First-principles data

Task: estimate the HSE06 on r²SCAN geometries result for a Zn atom (bonded to 4 O; 2.46 Å from the defect) at interstitial H (charge -1; as a hydroxyl; nearest metals Ga at 2.4 Å, Zn at 2.5 Å, In at 2.5 Å, Zn at 3.0 Å and In at 3.0 Å) in amorphous InGaZnO4 of low density (4.75 g/cm³) (remark: such values missed their lab check; a learned potential made the glass; it may ionize in a larger cell; metals trap two of the electrons, and in HSE06 such forms are almost never as stable as charge +1).
Answer: ⁶⁷Zn quadrupolar coupling constant C_Q 21.2 MHz

Task: estimate the r²SCAN with semicore states result for a Zn atom (bonded to 4 O at 1.91 to 2.21 Å) in a-InGaZnO (In:Ga:Zn = 3:1:2) (melt-quench model no. 1, without defects) (remark: such values missed their lab check; a learned potential made the glass).
Answer: ⁶⁷Zn quadrupolar coupling constant C_Q -18.6 MHz

Task: estimate the r2SCAN result for a Zn atom (bonded to 4 O; 2.53 Å from the defect) at interstitial H (charge -1; as a hydroxyl; nearest metals Zn at 2.4 Å, Zn at 2.5 Å, In at 2.7 Å, Zn at 2.9 Å and Zn at 3.3 Å) in a-InGaZnO (In:Ga:Zn = 5:1:6) (remark: such values missed their lab check; a learned potential made the glass; it may ionize in a larger cell; metals trap two of the electrons, and in HSE06 such forms are almost never as stable as charge +1).
Answer: ⁶⁷Zn quadrupolar coupling constant C_Q -21.2 MHz and η (EFG) 0.87

Q: What does HSE06 on r²SCAN geometries give for a Zn atom (bonded to 4 O; 3.98 Å from the defect) at an O vacancy holding one H (charge -1; as H on metal; the missing O was bonded to 1 In and 2 Zn; nearest metals Zn at 1.9 Å, Zn at 1.9 Å, In at 2.5 Å, Zn at 3.0 Å and Ga at 3.1 Å) in a-InGaZnO (In:Ga:Zn = 1:1:4) (remark: such values missed their lab check; a learned potential made the glass; metals trap two of the electrons, and in HSE06 such forms are almost never as stable as charge +1; includes a lasting rearrangement of the glass)?
A: The ⁶⁷Zn quadrupolar coupling constant C_Q is -35.6 MHz.

Task: estimate the LAK on r²SCAN geometries result for a Zn atom (bonded to 4 O; 3.15 Å from the defect) at an O vacancy holding two H (charge 0; as two H on metals; the missing O was bonded to 4 In; nearest metals In at 1.9 Å, In at 2.4 Å, In at 2.6 Å, In at 3.5 Å and In at 3.6 Å) in a-InGaZnO (In:Ga:Zn = 2:1:1) (remark: such values missed their lab check; a learned potential made the glass; includes a lasting rearrangement of the glass).
Answer: ⁶⁷Zn quadrupolar coupling constant C_Q 23.6 MHz

Task: estimate the LAK on r²SCAN geometries result for a Zn atom (bonded to 4 O; to 5 O without the defect; 2.50 Å from the defect) at an O vacancy (charge +2; the missing O was bonded to 1 Ga and 3 Zn; nearest metals Zn at 2.0 Å, Zn at 2.5 Å, Zn at 2.7 Å, Ga at 2.8 Å and Ga at 3.1 Å) in a-InGaZnO (In:Ga:Zn = 1:3:6) (remark: such values missed their lab check; a learned potential made the glass; includes a lasting rearrangement of the glass).
Answer: ⁶⁷Zn quadrupolar coupling constant C_Q 37.0 MHz

Q: What does LAK on r²SCAN geometries give for a Zn atom (bonded to 3 O; to 4 O without the defect; 2.72 Å from the defect) at interstitial H (charge -1; as a hydroxyl; nearest metals In at 2.6 Å, In at 2.6 Å, Zn at 2.7 Å, In at 2.7 Å and Zn at 2.7 Å) in amorphous In-Zn oxide (In:Zn = 1:1) (remark: such values missed their lab check; a learned potential made the glass; the structure isn't a minimum in HSE06; it may ionize in a larger cell; metals trap two of the electrons, and in HSE06 such forms are almost never as stable as charge +1; includes a lasting rearrangement of the glass)?
A: The ⁶⁷Zn quadrupolar coupling constant C_Q is 50.7 MHz.

Task: estimate the HSE06 on r²SCAN geometries result for a Zn atom (bonded to 5 O; 3.64 Å from the defect) at an O vacancy holding one H (charge +1; as H on metal; the missing O was bonded to 1 In and 3 Zn; nearest metals Zn at 1.9 Å, Zn at 2.0 Å, In at 2.3 Å, Zn at 2.4 Å and Zn at 3.1 Å) in amorphous In-Zn oxide (In:Zn = 1:3) (remark: such values missed their lab check; a learned potential made the glass).
Answer: ⁶⁷Zn quadrupolar coupling constant C_Q 17.4 MHz

Task: estimate the HSE06 on r²SCAN geometries result for a Zn atom (bonded to 4 O; 3.98 Å from the defect) at an O vacancy holding one H (charge -1; as H on metal; the missing O was bonded to 4 Zn; nearest metals Zn at 1.8 Å, Zn at 1.9 Å, Zn at 2.2 Å, Zn at 2.8 Å and Zn at 3.4 Å) in a-In-Zn-O (cation ratio In:Zn = 1:5) (remark: such values missed their lab check; a learned potential made the glass; it may ionize in a larger cell; metals trap two of the electrons, and in HSE06 such forms are almost never as stable as charge +1).
Answer: ⁶⁷Zn quadrupolar coupling constant C_Q -27.7 MHz

Task: estimate the LAK on r²SCAN geometries result for a Zn atom (bonded to 5 O at 1.90 to 2.46 Å) in a-InGaZnO (In:Ga:Zn = 4:2:3) (melt-quench model no. 5, without defects) (remark: such values missed their lab check; a learned potential made the glass).
Answer: ⁶⁷Zn quadrupolar coupling constant C_Q -25.3 MHz

Task: estimate the r2SCAN result for a Zn atom (bonded to 5 O; to 4 O without the defect; 3.93 Å from the defect) at interstitial H (charge -1; as a hydroxyl; nearest metals Zn at 2.3 Å, Zn at 2.5 Å, Zn at 2.6 Å, In at 2.9 Å and Zn at 2.9 Å) in a-InGaZnO (In:Ga:Zn = 1:1:2) (remark: such values missed their lab check; a learned potential made the glass; it may ionize in a larger cell; metals trap two of the electrons, and in HSE06 such forms are almost never as stable as charge +1; includes a lasting rearrangement of the glass).
Answer: ⁶⁷Zn quadrupolar coupling constant C_Q -15.9 MHz and η (EFG) 0.78

Q: What does r2SCAN give for a Zn atom (bonded to 4 O; 3.08 Å from the defect) at an O vacancy (charge +2; the missing O was bonded to 3 Ga; nearest metals Ga at 1.7 Å, Ga at 1.9 Å, Zn at 3.1 Å, Zn at 3.3 Å and Ga at 3.4 Å) in a-InGaZnO (In:Ga:Zn = 1:3:2) (remark: such values missed their lab check; a learned potential made the glass; includes a lasting rearrangement of the glass)?
A: The ⁶⁷Zn quadrupolar coupling constant C_Q is 23.9 MHz and the η (EFG) is 0.62.

Q: What does r2SCAN give for a Zn atom (bonded to 4 O; 3.73 Å from the defect) at an O vacancy (charge 0; the missing O was bonded to 1 In, 1 Ga and 2 Zn; nearest metals Ga at 1.6 Å, In at 1.7 Å, Zn at 2.4 Å, Zn at 2.5 Å and Zn at 3.5 Å) in amorphous In-Ga-Zn oxide (In:Ga:Zn = 4:1:1) (remark: such values missed their lab check; a learned potential made the glass; the sign means little, as η is near 1)?
A: The ⁶⁷Zn quadrupolar coupling constant C_Q is 21.3 MHz and the η (EFG) is 1.

Task: estimate the HSE06 on r²SCAN geometries result for a Zn atom (bonded to 3 O; to 4 O without the defect; 3.56 Å from the defect) at an O vacancy holding one H (charge +1; as H on metal; the missing O was bonded to 4 Zn; nearest metals Zn at 1.7 Å, Zn at 2.1 Å, Zn at 2.8 Å, Zn at 3.2 Å and Zn at 3.6 Å) in a-Ga-Zn-O (cation ratio Ga:Zn = 1:5) (remark: such values missed their lab check; a learned potential made the glass; includes a lasting rearrangement of the glass).
Answer: ⁶⁷Zn quadrupolar coupling constant C_Q 48.6 MHz

Q: What does r2SCAN give for a Zn atom (bonded to 4 O; 3.72 Å from the defect) at an O vacancy holding two H (charge 0; as two H on metals; the missing O was bonded to 2 In and 2 Zn; nearest metals In at 2.2 Å, In at 2.2 Å, Zn at 2.6 Å, Zn at 3.1 Å and In at 3.7 Å) in a-InGaZnO (In:Ga:Zn = 2:1:2) (remark: such values missed their lab check; a learned potential made the glass)?
A: The ⁶⁷Zn quadrupolar coupling constant C_Q is 34.1 MHz and the η (EFG) is 0.71.

Q: What does LAK on r²SCAN geometries give for a Zn atom (bonded to 4 O; 3.48 Å from the defect) (the higher in coupling of 2 such) at an O vacancy (charge 0; the missing O was bonded to 2 In and 1 Zn; nearest metals Zn at 1.7 Å, In at 1.9 Å, In at 2.1 Å, In at 3.3 Å and Zn at 3.5 Å) in a-InGaZnO (In:Ga:Zn = 2:1:3) (remark: such values missed their lab check; a learned potential made the glass; it may ionize in a larger cell)?
A: The ⁶⁷Zn quadrupolar coupling constant C_Q is 23.6 MHz.

Q: What does r2SCAN give for a Zn atom (bonded to 5 O at 1.97 to 2.19 Å) in a-InGaZnO (In:Ga:Zn = 2:2:1) (melt-quench model no. 6, without defects) (remark: such values missed their lab check; a learned potential made the glass)?
A: The ⁶⁷Zn quadrupolar coupling constant C_Q is -9.5 MHz and the η (EFG) is 0.83.

Q: What does LAK on r²SCAN geometries give for a Zn atom (bonded to 4 O at 1.90 to 2.10 Å) in amorphous In-Zn oxide (In:Zn = 1:2) (defect-free, quenched sample 2) (remark: such values missed their lab check; a learned potential made the glass)?
A: The ⁶⁷Zn quadrupolar coupling constant C_Q is -18.0 MHz.

Task: estimate the LAK on r²SCAN geometries result for a Zn atom (bonded to 4 O; 3.74 Å from the defect) at interstitial H (charge -1; as H on metal; nearest metals Ga at 1.6 Å, Zn at 2.4 Å, Ga at 3.0 Å, Ga at 3.2 Å and Zn at 3.3 Å) in a-Ga-Zn-O (cation ratio Ga:Zn = 1:1) (remark: such values missed their lab check; a learned potential made the glass; usually not the lowest form at this charge).
Answer: ⁶⁷Zn quadrupolar coupling constant C_Q 25.5 MHz